{"formula": "Ca4Zn4AsP3H4", "sg": "Cm", "xc": "DFT-LDA", "remark": "doubtful: it includes the strain energy of another functional's geometry", "enthalpy of mixing ΔH_mix from the P63mc end members CaZnPH and CaZnAsH [meV atom⁻¹]": 1.970}